With r²SCAN, we obtain for an In atom (bonded to 6 O; to 5 O without the defect; 3.34 Å from the defect) at an O vacancy (charge +2; the missing O was bonded to 2 In and 2 Zn; nearest metals Zn at 2.3 Å, In at 2.5 Å, Zn at 3.1 Å, Ga at 3.3 Å and In at 3.3 Å) in low-density non-crystalline InGaZnO<sub>4</sub> (mass density 5.24 g/cm³) (remark: such values missed their lab check, which had only other elements; a learned potential made the glass) a quadrupole coupling C_Q of ¹¹⁵In of 309 MHz and a field-gradient asymmetry η of 0.71.